compound & space group & functional & remark & drift velocity of electrons at 100 kV/cm and 600 K [10⁷ cm/s] \\
\hline
tetragonal NaMgAs (sodium magnesium arsenide) & P4/nmm & ensemble Monte Carlo (on r²SCAN's valleys corrected by HSE06) & - & 0.68 \\
GaAl2P3 & Cc & ensemble Monte Carlo (on r²SCAN's valleys corrected by HSE06) & - & 0.81 \\
chalcopyrite BeSnAs2 & I-42d & ensemble Monte Carlo (on r²SCAN's valleys corrected by HSE06) & with couplings borrowed from higher states & 0.46 \\
monoclinic RbNaZn$_3$O$_4$ (rubidium sodium zinc oxide) & Cm & ensemble Monte Carlo (on r²SCAN's valleys corrected by HSE06) & - & 0.48 \\
SrP3 & C2/m & ensemble Monte Carlo (on r²SCAN's valleys corrected by HSE06) & - & 0.58 \\